{"formula": "Mg2Zn3S3Te2", "sg": "R3m", "case": "(11-20) surface, 6.1 Å film", "xc": "WC", "IP [eV]": 5.53}
{"formula": "MnNb", "sg": "Pm-3m, No. 221", "xc": "HSE", "calculated band gap [eV]": 0.00}
{"formula": "Ga5IrSc3", "sg": "P-62m, No. 189", "xc": "GGA-PBEsol", "C44 [GPa]": 86.62, "Poisson's ratio (Hill)": 0.242, "longitudinal sound velocity vl (polycrystalline) [km s⁻¹]": 5.276, "transverse sound velocity vt of the polycrystalline aggregate [km s⁻¹]": 3.076, "θD from elastic constants [K]": 394.9}
{"formula": "Ni7Nb2 (001) surface", "sg": "C2/m, No. 12", "case": "5.9 Å film", "xc": "GGA-PBEsol", "remark": "doubtful", "average DOS within approximately ±0.2 eV of the Fermi level [states/eV per atom]": 1.187}
{"formula": "Mo4VSi3 (101) surface", "sg": "I4/mcm, No. 140", "case": "10.7 Å film", "xc": "r²SCAN", "average DOS within approximately ±0.2 eV of the Fermi level [states/eV per atom]": 0.765}
{"formula": "RhLaSi", "sg": "P2_13, No. 198", "xc": "r2SCAN+D3(BJ)+SOC", "cell volume per atom [Å³ per atom]": 21.4}
{"formula": "Al2Ga5P7", "sg": "Cm, No. 8", "case": "neutral Ga-on-P antisite (site 4 of 7), 42-atom cell, from the pure elements", "xc": "r2SCAN+D4", "ΔEf [eV]": 3.29}
{"formula": "cubic stannous telluride", "case": "vanadium replacing Sn, 1 in 16", "xc": "r²SCAN", "net magnetic moment of the simulation cell (spin only) [Bohr magnetons]": 3, "maximum site-projected spin moment [Bohr magnetons]": 2.855}
{"formula": "AmCl3 (americium trichloride)", "sg": "P6_3/m, No. 176", "case": "(0001) face, 6.2 Å film", "xc": "GGA-PBEsol", "average nearest-neighbour interatomic distance [angstrom]": 2.698, "film thickness measured between the outermost atomic centers [angstrom]": 4.522, "shortest nearest-neighbor distance [angstrom]": 2.651}
{"formula": "TiHfP", "sg": "P31m, No. 157", "case": "Zr replacing Hf, 1 in 9", "xc": "WC", "average DOS within approximately ±0.4 eV of the Fermi level [states/eV per atom]": 0.822}
{"formula": "ordered Ge0.5625Si0.4375", "sg": "Cm, No. 8", "case": "Al replacing Ge (site 8 of 9), 1 in 18", "xc": "PET-OMAD-S (machine-learned potential)", "substitution energy [eV]": 0.33}
{"formula": "Al2Ga3In3P8", "sg": "P222, No. 16", "case": "Zn replacing Al, 1 in 4", "xc": "HSE", "calculated maximum gap around the Fermi energy [eV]": 1.986, "calculated highest occupied to lowest unoccupied eigenvalue gap [eV]": 0.000}